Simulation summary

When the band of the Si-Si stretch of SiH3 bonded to Si (mixed with the motion of the slab's own bonds; one mode per cell) at the reacting site after the step Si2H6(g) → SiH3* + SiH3* (at the two atoms of one dimer (bare Si and bare Ge)) on otherwise H-covered Si(001)-2×1 (2.4 nm² cell) is calculated with r2SCAN+rVV10 (remark: not checked against measurements; this method's intensities are noisy on Si and Ge, and weak ones by twofold or more; the product may have lower forms), the IR band intensity per simulation cell (electric field along the surface normal) is 0.0 km/mol. When the band of the Hf-O stretch of OH bonded to Hf (the higher in wavenumber of 2 such; one mode per cell) at the reacting site after the step Hf-O-H* + SiCl4 → Hf-O-SiCl3* + HCl (earlier: HfCl4 binds at O-H and loses Cl as HCl, then H2O replaces the grafted group's Cl with OH, releasing HCl (three times)) on α-cristobalite SiO2(101) with a single-silanol density of 4.9 nm⁻² (simulation cell of 1.6 nm²) is calculated with r2SCAN+rVV10 (remark: not checked against measurements; the product may have lower forms), the IR band intensity per simulation cell (electric field along the surface normal) is 33 km/mol.